1. shandite-type In2Co3S2, +0.75% shear strain between [0001] and [11-20]: PBEsol mean distance to the nearest neighbour 2.283 Å, shortest distance from In to its first shell of neighbours 2.620 Å, longest distance from In to its first shell of neighbours 2.702 Å
2. RbKCu2O4 (Amm2), +1.6% biaxial strain in the (001) plane, other dimensions held: PBEsol mean distance to the nearest neighbour 2.057 Å, shortest distance from Rb to its first shell of neighbours 2.750 Å, longest distance from Rb to its first shell of neighbours 2.921 Å
3. Ru2NiAl3 (Cmmm), +1.5% biaxial strain in the (001) plane, other dimensions held: PBEsol mean distance to the nearest neighbour 2.544 Å, shortest distance from Ru to its first shell of neighbours 2.516 Å, longest distance from Ru to its first shell of neighbours 3.052 Å
4. SrAl2B2O7 (R32), on the lattice of BaAl2B2O7: r2SCAN mean distance to the nearest neighbour 1.570 Å, mean distance from the Sr site to its 6 nearest neighbours 2.666 Å
5. Ta3HfC4 (Pm-3m, no. 221), on the lattice of Ta3NbC4: PBE mean distance to the nearest neighbour 2.240 Å, mean distance from the Hf site to its 6 nearest neighbours 2.240 Å
6. ScGe2NbO8 (I-4, no. 82), +2% uniaxial strain along [001], other dimensions held: PBEsol mean distance to the nearest neighbour 1.834 Å, shortest distance from Nb to its first shell of neighbours 2.016 Å, longest distance from Nb to its first shell of neighbours 2.236 Å
7. PbAs2S4 (Pnma, no. 62), -2.25% uniaxial strain along [001], other dimensions held: PBE mean distance to the nearest neighbour 2.428 Å, shortest distance from As to its first shell of neighbours 2.278 Å, longest distance from As to its first shell of neighbours 2.736 Å
8. GaIn5Sb6 (Pm, no. 6), +2.4% uniaxial strain along [010], other dimensions held: PBEsol mean distance to the nearest neighbour 2.784 Å, shortest distance from In to its first shell of neighbours 2.816 Å, longest distance from In to its first shell of neighbours 2.865 Å
9. PdPtSe4 (P2_1/c, no. 14), +1.6% uniaxial strain along [001], other dimensions held: PBEsol mean distance to the nearest neighbour 2.430 Å, shortest distance from Se to its first shell of neighbours 2.406 Å, longest distance from Se to its first shell of neighbours 2.452 Å
10. Sr2HfRuO6 (I4/m), +1.12% shear strain between [110] and [001]: PBE (remark: doubtful: the cells may differ in a second way, such as a distortion that only some of them made, so their differences needn't come from the stated change) mean distance to the nearest neighbour 2.126 Å, shortest distance from O to its first shell of neighbours 1.997 Å, longest distance from O to its first shell of neighbours 2.070 Å
11. SrCd2As2 (P-3m1), on the lattice of BaCd2As2: PBEsol mean distance to the nearest neighbour 2.848 Å, mean distance from the Sr site to its 6 nearest neighbours 3.250 Å
12. BiCuS2 (P4/mmm, no. 123), on the lattice of NaBiS2: PBE mean distance to the nearest neighbour 2.781 Å, mean distance from the Cu site to its 6 nearest neighbours 2.858 Å
13. RhLiRb2Br6 (P-3m1, no. 164), on the lattice of Rb2LiRhCl6: PBEsol mean distance to the nearest neighbour 2.672 Å, mean distance from the Br site to its 2 nearest neighbours 2.518 Å
14. ordered GaP0.25As0.75 (I-42m, no. 121), -4.5% biaxial strain in the (001) plane, other dimensions held: PBE mean distance to the nearest neighbour 2.359 Å, shortest distance from P to its first shell of neighbours 2.330 Å, longest distance from P to its first shell of neighbours 2.330 Å
15. ZnSnTe2, sheet, +3% biaxial strain in its plane: PBEsol mean distance to the nearest neighbour 2.719 Å, height between the outermost atoms 4.866 Å, shortest distance from Sn to its first shell of neighbours 2.737 Å, longest distance from Sn to its first shell of neighbours 2.947 Å
16. hafnium germanate (HfGeO4) (R-3m, no. 166), on the lattice of HfZrO4: PBE mean distance to the nearest neighbour 2.181 Å, mean distance from the Ge site to its 8 nearest neighbours 2.182 Å
17. CuPt-ordered In0.5Ga0.5Sb (R3m, no. 160), +1.5% biaxial strain in the (0001) plane, other dimensions held: PBEsol mean distance to the nearest neighbour 2.718 Å, shortest distance from In to its first shell of neighbours 2.805 Å, longest distance from In to its first shell of neighbours 2.836 Å
18. ordered AlTe0.5Se0.5, sheet, +2% biaxial strain in its plane: PBEsol mean distance to the nearest neighbour 2.536 Å, height between the outermost atoms 5.184 Å, shortest distance from Al to its first shell of neighbours 2.460 Å, longest distance from Al to its first shell of neighbours 2.712 Å
19. lithium hexafluorozirconate (Li2ZrF6) (P-31m, no. 162), +1% biaxial strain in the (0001) plane, other dimensions held: PBEsol mean distance to the nearest neighbour 2.025 Å
20. AlCuCo (P3m1, no. 156), on the lattice of CoAgAl: PBEsol mean distance to the nearest neighbour 2.567 Å, mean distance from the Cu site to its 12 nearest neighbours 2.727 Å
21. Sn3STe2 (I4/mmm, no. 139), on the lattice of Pb3STe2: PBEsol mean distance to the nearest neighbour 3.019 Å, mean distance from the Sn site to its 6 nearest neighbours 3.146 Å
22. CdSnSe2, sheet: PBE mean distance to the nearest neighbour 2.671 Å, height between the outermost atoms 2.879 Å, lattice constant a 4.285 Å, lattice constant b 4.533 Å, mean distance from the Cd site to its 3 nearest neighbours 2.628 Å
23. ordered Sn0.125Si0.875 (P-4m2, no. 115), on the lattice of GeSi7: r2SCAN mean distance to the nearest neighbour 2.345 Å, mean distance from the Sn site to its 4 nearest neighbours 2.493 Å
24. bismuth(III) telluride (Bi2Te3) (R-3m, no. 166), +1% biaxial strain in the (0001) plane, other dimensions held: PBE+D3(BJ) mean distance to the nearest neighbour 3.115 Å, shortest distance from Te to its first shell of neighbours 3.081 Å, longest distance from Te to its first shell of neighbours 3.253 Å
25. ordered W0.25Mo0.75O3, sheet, -2% biaxial strain in its plane: r2SCAN mean distance to the nearest neighbour 1.763 Å, height between the outermost atoms 6.481 Å, shortest distance from Mo to its first shell of neighbours 1.667 Å, longest distance from Mo to its first shell of neighbours 2.047 Å
26. Al2InN3 (Cm, no. 8), +1.6% biaxial strain in the (100) plane, other dimensions held: PBE mean distance to the nearest neighbour 1.962 Å, shortest distance from Al to its first shell of neighbours 1.873 Å, longest distance from Al to its first shell of neighbours 2.006 Å
27. chalcopyrite lithium aluminum telluride, on the lattice of LiGaTe2: PBE mean distance to the nearest neighbour 2.684 Å, mean distance from the Al site to its 4 nearest neighbours 2.651 Å
28. Co3Ti3GeSi2 (P-62m, no. 189), +2% uniaxial strain along [1-100], other dimensions held: PBE mean distance to the nearest neighbour 2.429 Å, shortest distance from Ge to its first shell of neighbours 2.421 Å, longest distance from Ge to its first shell of neighbours 2.696 Å
29. TaTiGeSi3 (C222, no. 21), -4.5% biaxial strain in the (010) plane, other dimensions held: r2SCAN mean distance to the nearest neighbour 2.430 Å, shortest distance from Ti to its first shell of neighbours 2.459 Å, longest distance from Ti to its first shell of neighbours 3.177 Å
30. Co4TiSc (F-43m, no. 216), on the lattice of ScZrCo4: PBEsol mean distance to the nearest neighbour 2.529 Å, mean distance from the Ti site to its 16 nearest neighbours 2.836 Å
31. Pb3Se2Te (P-3m1, no. 164), +1.5% biaxial strain in the (0001) plane, other dimensions held: PBEsol mean distance to the nearest neighbour 3.114 Å, shortest distance from Se to its first shell of neighbours 3.090 Å, longest distance from Se to its first shell of neighbours 3.096 Å
32. GaSc5YN7 (Cm, no. 8), +2.4% biaxial strain in the (001) plane, other dimensions held: PBEsol mean distance to the nearest neighbour 2.208 Å, shortest distance from Ga to its first shell of neighbours 2.070 Å, longest distance from Ga to its first shell of neighbours 2.262 Å